First-principles data

ZrTiO2 (space group P321); GGA-PBE; V/N 11.8 Å³/atom
ordered In$_{0.5}$Ga$_{0.5}$S, neutral In-site vacancy (V$_\text{In}$) in a sheet, 36-atom cell; HSE (remark: doubtful); ionisation energy 6.64 eV
GeSiW, (100) thin film, about 8 Å thick, with Ta for the outermost Ge; GGA-PBEsol; mean nearest-neighbour distance 2.589 Å; geometric thickness (center to center of the outermost atoms) 6.834 Å; nearest-neighbor distance between a substituted site and the rest of the film 2.642 Å
C$_{3}$Ta$_{2}$Zr (space group P$\bar{3}$m1), Mn substitutional on Zr (Mn$_\text{Zr}$), 1 in 4; GGA-PBEsol; lattice constant a 3.160 Å; c-axis lattice parameter 7.789 Å; average distance from the impurity site to the 6 nearest atoms 2.220 Å; relative change in mean atomic volume -2.258 %
PdPt$_{3}$Si$_{4}$ (space group Pmc2$_{1}$); GGA-PBE; computed band gap 0.00 eV
Co$_{2}$FeMn (space group P4mm); MEAM (force field); V/N 11.5 Å³/atom
H$_{2}$Li$_{2}$Pt (space group I4/mmm); DFT-LDA; V/N 9.2 Å³/atom
Al$_{2}$Zn (space group P$\bar{3}$m1); GGA-PBEsol; average DOS within approximately ±0.4 eV of the Fermi level 0.378 states/eV per atom
ordered Al$_{0.75}$Ga$_{0.25}$N (space group Pm$\bar{3}$m), neutral N-site vacancy (V$_\text{N}$) (next to 4 Al and 2 Ga), 32-atom cell, from the pure elements; PBE+D3(BJ) (remark: doubtful: it includes the strain energy of another functional's geometry); formation energy 5.08 eV
HfZrO4 (space group P21/m), (010) surface, 7.1 Å film; PBE0@PBE; computed band gap 6.30 eV
ordered Sc$_{0.75}$Al$_{0.125}$In$_{0.125}$N (space group P2/m); GGA-PBE (remark: doubtful); average electron effective mass 0.39 m_0
BaPtSi$_{3}$ (space group I4mm); GGA-PBE; average DOS within approximately ±0.2 eV of the Fermi level 0.331 states/eV per atom